Computed values

We ran r2SCAN meta-GGA on Nb2SnO6 [P-3m1] (at 4 GPa) (remark: doubtful) and found that its mean electron mass is 1.36 electron masses. We ran PBE+D3(BJ) on MgZnNBr [R3m, rhombohedral] and found that its mean electron mass is 0.16 electron masses.